Simulation summary

We ran HSE on monoclinic HfV₂PtS₈ [C2/m] (on the lattice of HfSn2PtS8) (remark: doubtful) and found that its calculated band gap is 0.73 eV.
When tetragonal Ca₂MgNP [P4/mmm] is calculated with MS1, the atomic volume is 19.0 A^3/atom.
When hexagonal Mg₃N₂ [P6₃/mmc] (-1.5% biaxial strain in the (0001) plane) is calculated with HSE, the strain perpendicular to the (0001) plane is 0.689 %.
We ran LDA on monoclinic ScAlGe [P2₁/m] and found that its density of states N(E) averaged over approximately EF ± 0.4 eV is 0.343 states/eV per atom.
When Nb5Ag [P4/mmm] is calculated with GGA-PBEsol, the density of states N(E) averaged over approximately EF ± 0.2 eV is 0.991 states/eV per atom, the Voigt–Reuss–Hill shear modulus is 38.63 GPa, the E_VRH is 107.8 GPa, the elastic stiffness coefficient c11 is 250.8 GPa, the elastic stiffness coefficient c12 is 145.1 GPa and the elastic stiffness coefficient c13 is 130.5 GPa.
When LaSbS2F2 [Pmn21] (+0.75% biaxial strain in the (001) plane) is calculated with r²SCAN, the maximum first-shell bond length around lanthanum is 2.387 Å and the strain perpendicular to the (001) plane is -0.972 %.
When trigonal In₃Ga₃Sb₄As₂ [P3m1] is calculated with GGA-PBEsol (remark: without LO-TO splitting), the maximum zone-center phonon frequency (no LO-TO splitting) is 221 cm-1.
When Pt2AuCu3 [P4/mmm] is calculated with optPBE-vdW, the atomic volume is 14.4 A^3/atom.
When monoclinic RbBiO₂ [C2/c] is calculated with PET-OMAD-S (machine-learned potential), the average κL at 300 K is 1.478 W/m-K and the mean κ_lat of the monoisotopic crystal at T = 300 K is 1.480 W/m-K.
When orthorhombic Y₂Rh₂Sb [Immm] is calculated with r²SCAN, the density of states N(E) averaged over approximately EF ± 0.2 eV is 0.399 states/eV per atom, the orientationally averaged unscreened plasma frequency is 3.638 eV and the orientation-averaged ρλ product is 20.40 10⁻¹⁶ Ω m².
When monoclinic SrPb₂O₂I₂ [C2/m] is calculated with r2SCAN+rVV10, the D_calc is 6.635 g/cm^3, the mean nearest-neighbor separation is 2.555 Å, the a-axis length is 13.42 Å, the lattice parameter b is 4.102 Å, the lattice constant c is 8.702 Å and the conventional-cell β is 124.6 °.
When La3Y3In3Mg2Al [Imm2] is calculated with MACE-MPA-0 (machine-learned potential), the atomic volume is 28.4 A^3/atom.